DFT results

Crystal & System & Functional & Remark & Result \\
\hline
4H-silicon carbide & O(i), 4H polytype, charge -1, spin 1/2, about Cs symmetry, nucleus: C with 4 Si at 1.88 to 1.89 Å, 4.47 Å from the atom with the most spin, mean of 2 alike & DD-PBE0 on HSE06 geometries & this charge is never the stable one; probably depends on the cell's size & isotropic ¹³C hyperfine coupling constant 24.9 MHz; ¹³C anisotropic hyperfine parameter b (A∥ = a + 2b) 1.04 MHz; local spin population from Voronoi analysis 0.013 electrons \\
diamond (carbon) & Ti(C), charge -1, spin 1/2, about D2d symmetry, nucleus: C with 4 C at 1.53 to 1.55 Å, 4.37 Å from the atom with the most spin, mean of 8 alike & r²SCAN on HSE06 geometries & in a test radical the isotropic part was over 25% off the all-electron value & isotropic ¹³C hyperfine coupling constant 4.45 MHz; ¹³C anisotropic hyperfine parameter b (A∥ = a + 2b) 0.25 MHz \\